DFT results

Task: estimate the transition-state theory on r2SCAN+rVV10 result for the reaction [C5HF6O2]* + MoCl5 → Cl* + [C5HF6O2]MoCl4 at a full inhibitor layer of hexafluoroacetylacetone (enol) (bound by Hhfac + NH2* → C5HO2F6* + NH3; 1.7 per nm²) on a-Si3N4 with 4.3 NH2/nm² and 4.3 NH/nm² (A = 1.16 nm², P = 10 Pa) (remark: not checked against measurements; a higher saddle may lie on the way; its edge-sharing tetrahedra may be unusually reactive; one patch of a glass that a learned potential made; the slab has a lower form; with estimated vibrations).
Answer: log10 of the prefactor of the reaction from the adsorbed state in s⁻¹ (400 °C) 11.5 and log10 of the rate constant of the reaction from the adsorbed state in s⁻¹ (400 °C) -6.2

Q: What does transition-state theory on r2SCAN+rVV10 give for the reaction SiH2I2 → SiHI2* + H* on clean Cu(111) surface (A = 0.88 nm², P = 10 Pa) (remark: this method missed its lab check on sticking probabilities; the adsorbed molecule has a nearly broken bond; with estimated vibrations)?
A: The log10 of the prefactor of the reaction from the adsorbed state in s⁻¹ (250 °C) is 13.4 and the log10 of the rate constant of the reaction from the adsorbed state in s⁻¹ (250 °C) is 1.5.

Q: What does transition-state theory on r2SCAN+rVV10 give for the reaction [C2H3O2]* + Hf(NMe2)4 → NMe2* + [C2H3O2]Hf(NMe2)3 (Hf(NMe2)4 = tetrakis(dimethylamido)hafnium) at a full inhibitor layer of acetic acid (bound by AcOH + OH* → C2H3O2* + H2O; 3.4 per nm²) on a-WO3 surface (4.1 OH nm⁻²) representing the native oxide of tungsten (A = 1.46 nm², P = 10 Pa) (remark: not checked against measurements; from a constrained structure, not a true saddle; may be too low, as electrons probably enter the slab's coarsely sampled conduction band; one patch of a glass that a learned potential made; with estimated vibrations)?
A: The log10 of the prefactor of the reaction from the adsorbed state in s⁻¹ (250 °C) is 13.1 and the log10 of the rate constant of the reaction from the adsorbed state in s⁻¹ (250 °C) is -4.0.

Task: estimate the transition-state theory on r2SCAN+rVV10 result for the reaction AlMe3 → C3H8Al* + H* (by C-H scission; AlMe3 = trimethylaluminium) at a full inhibitor layer of butanethiol (bound by BuSH → C4H9S* + ½ H2; 5.7 per nm²) on clean Ru(0001) surface (A = 1.57 nm², P = 10 Pa) (remark: not checked against measurements; a higher saddle may lie on the way; from a constrained structure, not a true saddle; other bonds change too; the inhibitors move aside, over an unknown barrier; the top may be a constrained point on the way into the layer; with estimated vibrations).
Answer: log10 of the prefactor of the reaction from the adsorbed state in s⁻¹ (250 °C) 10.5 and log10 of the rate constant of the reaction from the adsorbed state in s⁻¹ (250 °C) -13.9

Task: estimate the transition-state theory on r2SCAN+rVV10 result for the reaction O-H* + MoOF4 → O-MoOF3* + HF at a full inhibitor layer of acetic acid (bound by AcOH + OH* → C2H3O2* + H2O; 3.4 per nm²), less one molecule per cell, on amorphous SiO2 with 4.1×10¹⁴ OH/cm² (A = 1.45 nm², P = 10 Pa) (remark: not checked against measurements; one patch of a glass that a learned potential made; the slab has a lower form; with estimated vibrations).
Answer: log10 of the prefactor of the reaction from the adsorbed state in s⁻¹ (400 °C) 13.2 and log10 of the rate constant of the reaction from the adsorbed state in s⁻¹ (400 °C) 4.7

Task: estimate the transition-state theory on r2SCAN+rVV10 result for the reaction O-H* + benzaldehyde → O-(benzaldehyde·H)* on amorphous HfO2 with 6.7×10¹⁴ OH/cm² (A = 1.19 nm², P = 10 Pa) (remark: this method missed its lab check on sticking probabilities; one patch of a glass that a learned potential made; with estimated vibrations).
Answer: log10 of the prefactor of the reaction from the adsorbed state in s⁻¹ (250 °C) 11.6 and log10 of the rate constant of the reaction from the adsorbed state in s⁻¹ (250 °C) 1.5

Task: estimate the transition-state theory on r2SCAN+rVV10 result for the reaction [C5H9O2]* + MoCl5 → Cl* + [C5H9O2]MoCl4* at a full inhibitor layer of pivalic acid (bound by tBuCOOH → C5H9O2* + ½ H2; 3.9 per nm²), less one molecule per cell, on bare TiN(100) (1.78 nm² cell, gas at 10 Pa) (remark: not checked against measurements; each molecule is taken to wait as the bound ion; from a constrained structure, not a true saddle; the adsorbed precursor is ionized, so this holds only at about one per cell; with estimated vibrations).
Answer: log10 of the prefactor of the reaction from the adsorbed state in s⁻¹ (400 °C) 10.8 and log10 of the rate constant of the reaction from the adsorbed state in s⁻¹ (400 °C) -7.5

Q: What does transition-state theory on r2SCAN+rVV10 give for the reaction Mo(NMe2)4 → Mo(NMe2)3* + NMe2* (Mo(NMe2)4 = tetrakis(dimethylamido)molybdenum) at a full inhibitor layer of (dimethylamino)trimethylsilane (bound by SiMe3(NMe2) → SiC5H14N* + ½ H2; 2.0 per nm²) on clean Mo(110) surface (A = 1.54 nm², P = 10 Pa) (remark: not checked against measurements; a structure isn't fully relaxed; from a constrained structure, not a true saddle; the inhibitors move aside, over an unknown barrier; the top may be a constrained point on the way into the layer; with estimated vibrations)?
A: The log10 of the prefactor of the reaction from the adsorbed state in s⁻¹ (250 °C) is 9.8 and the log10 of the rate constant of the reaction from the adsorbed state in s⁻¹ (250 °C) is -18.5.

Task: estimate the transition-state theory on r2SCAN+rVV10 result for the reaction [C4H9S]* + Hf(NMe2)4 → NMe2* + [C4H9S]Hf(NMe2)3 (Hf(NMe2)4 = tetrakis(dimethylamido)hafnium) at a full inhibitor layer of butanethiol (bound by BuSH → C4H9S* + ½ H2; 5.4 per nm²) on clean Pt(111) surface (A = 1.67 nm², P = 10 Pa) (remark: not checked against measurements; a surface atom is drawn up, over an unknown barrier; an inhibitor lifts off the surface, over an unknown barrier; from a constrained structure, not a true saddle; with estimated vibrations).
Answer: log10 of the prefactor of the reaction from the adsorbed state in s⁻¹ (250 °C) 9.2 and log10 of the rate constant of the reaction from the adsorbed state in s⁻¹ (250 °C) -22.9

Q: What does transition-state theory on r2SCAN+rVV10 give for the reaction [C5H14NSi]* + HfCl4 → Cl* + [C5H14NSi]HfCl3* at a full inhibitor layer of (dimethylamino)trimethylsilane (bound by SiMe3(NMe2) → SiC5H14N* + ½ H2; 2.0 per nm²) on clean W(110) surface (A = 1.48 nm², P = 10 Pa) (remark: not checked against measurements; from a constrained structure, not a true saddle; the top may be a constrained point on the way into the layer; with estimated vibrations)?
A: The log10 of the prefactor of the reaction from the adsorbed state in s⁻¹ (250 °C) is 12.1 and the log10 of the rate constant of the reaction from the adsorbed state in s⁻¹ (250 °C) is 7.0.

Q: What does transition-state theory on r2SCAN+rVV10 give for the reaction O-H* + MoCl5 → O-MoCl4* + HCl at a full inhibitor layer of butanethiol (bound by BuSH + OH* → C4H9S* + H2O; 2.7 per nm²), less one molecule per cell, on amorphous TiO2 with 4.1×10¹⁴ OH/cm² (A = 1.46 nm², P = 10 Pa) (remark: not checked against measurements; from a constrained structure, not a true saddle; one patch of a glass that a learned potential made; the true top may be higher; with estimated vibrations)?
A: The log10 of the prefactor of the reaction from the adsorbed state in s⁻¹ (400 °C) is 13.2 and the log10 of the rate constant of the reaction from the adsorbed state in s⁻¹ (400 °C) is 2.4.

Q: What does transition-state theory on r2SCAN+rVV10 give for the reaction BuSH → SBu* + H* (by S-H scission; BuSH = butanethiol) on bare NiSi(010) slab cut from the Pnma cell with b as its shortest edge (A = 1.13 nm², P = 10 Pa) (remark: this method missed its lab check on sticking probabilities; the slab has a lower form)?
A: The log10 of the prefactor of the reaction from the adsorbed state in s⁻¹ (250 °C) is 12.7, the log10 of the rate constant of the reaction from the adsorbed state in s⁻¹ (250 °C) is 12.8, the log10 of the reverse rate constant in s⁻¹ (250 °C) is 2.0 and the log10 of the reaction probability per collision (250 °C) is 0.0.